r²SCAN+D3(BJ)-ATM gives Cl₂Li₅N (space group R3̄m, no. 166) (uniaxially strained by -0.75% along [11̄00]) an E_strained − E_unstrained of 0.204 meV per atom and an axial stress under uniaxial loading (tensile positive) of -0.665 GPa.

r2SCAN meta-GGA gives GeSc₂Se₂Te₂ (space group I4̄m2, no. 119) (-3.6% equibiaxial strain in (001)) a (001) out-of-plane strain of 1.087 %.